Simulation summary

Within r2SCAN + T-matrix, a lead dopant on an aluminum site in 2H-aluminum nitride (in the q = -1 charge state) (remark: not checked against measurements; the defect's scattering is probably a little low; a charged defect's resonance can depend on the cell's size) is found to have a lowest-lying phonon scattering resonance frequency, phase-shift derived, sharp or broad of 2.2 THz.